r2SCAN+rVV10 predicts that CsBaUSe4 (Cmcm) has a mean Bader atomic volume of cesium of 37.6 Å^3, a mean Bader atomic volume of barium of 32.0 Å^3, a mean Bader atomic volume of uranium of 19.0 Å^3 and a mean Bader atomic volume of selenium of 39.4 Å^3.
r2SCAN meta-GGA gives Pd₂Mg₃ (R3̄) a mean Bader atomic volume of magnesium of 7.0 Å^3 and a mean Bader atomic volume of palladium of 34.4 Å^3.
r2SCAN+rVV10 gives Sn₃CaTe₄ (Cmmm) a mean Bader atomic volume of calcium of 15.0 Å^3, a mean Bader atomic volume of tin of 25.8 Å^3 and a mean Bader atomic volume of tellurium of 41.1 Å^3.
r2SCAN meta-GGA predicts that PdAgSbO₄ (Imma) has a mean Bader atomic volume of silver of 19.5 Å^3, a mean Bader atomic volume of palladium of 16.6 Å^3, a mean Bader atomic volume of antimony of 9.4 Å^3 and a mean Bader atomic volume of oxygen of 12.3 Å^3.
r2SCAN meta-GGA gives Nb₃Ta₆Te₂S₃ (P2₁/m) a mean Bader atomic volume of tantalum of 16.8 Å^3, a mean Bader atomic volume of niobium of 14.8 Å^3, a mean Bader atomic volume of tellurium of 31.8 Å^3 and a mean Bader atomic volume of sulfur of 19.2 Å^3.
r2SCAN meta-GGA gives Al₃Pd₂Rh (P4/mmm) a mean Bader atomic volume of rhodium of 22.3 Å^3, a mean Bader atomic volume of palladium of 21.4 Å^3 and a mean Bader atomic volume of aluminum of 6.1 Å^3.
r2SCAN meta-GGA gives Pt₄Pd₅Rh (C2/m) a mean Bader atomic volume of rhodium of 13.9 Å^3, a mean Bader atomic volume of palladium of 14.4 Å^3 and a mean Bader atomic volume of platinum of 16.1 Å^3.
r2SCAN meta-GGA predicts that Co₃Ta₂Ge (P6₃/mmc) has a mean Bader atomic volume of tantalum of 14.1 Å^3, a mean Bader atomic volume of cobalt of 11.9 Å^3 and a mean Bader atomic volume of germanium of 13.7 Å^3.